Computed values

r2SCAN run on orthorhombic CeRu2B2 in Fddd, #70, (001) facet, Ru-terminated, with CeB2 beneath finished: mean of the two principal surface stresses (tension positive) = 0.0 N/m
r2SCAN run on monoclinic CuNbO3 in P21/c, #14, (001) facet, terminated by a half layer of Cu2O2, with 2 O, Nb, Nb, 2 O and Cu2O2 beneath finished: mean of the two principal surface stresses (tension positive) = 2.0 N/m
r2SCAN run on BaPd2SbP in I4/mmm, (118) surface, ending in Ba over Pd finished: mean of the two principal surface stresses (tension positive) = 0.5 N/m
r2SCAN+rVV10 run on monoclinic Sb2Se3 in C2/m, #12, (201) facet, Se-terminated, with Se and Sb beneath finished: mean of the two principal surface stresses (tension positive) = 0.1 N/m
r2SCAN run on Ti4NiPd in P4/mmm, (001) surface, ending in half a plane of Pd over Ti finished: mean of the two principal surface stresses (tension positive) = 2.4 N/m
r2SCAN run on Pr3NS3 in Pnma, (100) surface, ending in S over Pr (remark: 4f levels left out) finished: mean of the two principal surface stresses (tension positive) = 1.0 N/m
r2SCAN run on trigonal Ca2PtZn6 in P-3m1, #164, (10-10) facet, CaZn-terminated, with 2 Zn beneath finished: mean of the two principal surface stresses (tension positive) = 0.5 N/m
r2SCAN run on rutile PdO2, (101) facet, O-terminated, with Pd beneath finished: mean of the two principal surface stresses (tension positive) = 2.8 N/m
r2SCAN+rVV10 run on orthorhombic BaLaAgTe3 in Cmcm, #63, (130) facet, Ag-terminated, with BaTe beneath finished: mean of the two principal surface stresses (tension positive) = 0.5 N/m
r2SCAN+rVV10 run on cubic Cs2IrCl6 in Fm-3m, #225, (111) facet, Cs-terminated, with 3 Cl beneath finished: mean of the two principal surface stresses (tension positive) = 0.1 N/m
r2SCAN run on hexagonal NdZnSn in P63/mmc, #194, (10-10) facet, terminated by 0.5 Nd (out of 2 Nd), with Zn (out of ZnSn), Sn (out of ZnSn), 1.5 Nd (out of 2 Nd) and ZnSn beneath finished: mean of the two principal surface stresses (tension positive) = 0.8 N/m
r2SCAN+rVV10 run on tetragonal Ba2Zn in I4/mmm, #139, (103) facet, Ba-terminated, with Zn beneath finished: mean of the two principal surface stresses (tension positive) = 0.1 N/m